Simulation summary

According to r²SCAN, a P-for-Al substitution (PAl) in α-Al$_{2}$O$_{3}$ [R$\bar{3}$c] (net charge 0 e) (remark: such values missed their lab check, which had only other elements) has an Al 2p XPS binding energy shift from the pristine host (initial-state approximation, one atom 2.8 Å away from the defect center) of -0.37 eV, an initial-state E$_{B}$(defective) − E$_{B}$(pristine) for Al 2p, averaged over 3 atoms 2.9 Å from the defect center of 0.05 eV, an initial-state E$_{B}$(defective) − E$_{B}$(pristine) for Al 2p, averaged over 2 atoms 3.2 Å from the defect center of 0.17 eV and an initial-state E$_{B}$(defective) − E$_{B}$(pristine) for Al 2p, averaged over 2 atoms 3.7 Å from the defect center of -0.38 eV.

According to r²SCAN, B on Al's site next to a vacancy of N in wurtzite AlN [P63mc] (charge +1) (remark: such values missed their lab check, which had only other elements) has an initial-state E$_{B}$(defective) − E$_{B}$(pristine) for Al 2p, averaged over 3 atoms 2.6 Å from the defect center of 0.79 eV, an Al 2p XPS binding energy shift from the pristine host (initial-state approximation, one atom 2.8 Å away from the defect center) of 0.78 eV, an Al 2p XPS binding energy shift from the pristine host (initial-state approximation, one atom 3.1 Å away from the defect center) of 0.72 eV, an initial-state E$_{B}$(defective) − E$_{B}$(pristine) for Al 2p, averaged over 2 atoms 3.5 Å from the defect center of 0.56 eV and an initial-state E$_{B}$(defective) − E$_{B}$(pristine) for Al 2p, averaged over 2 atoms 3.7 Å from the defect center of 0.62 eV.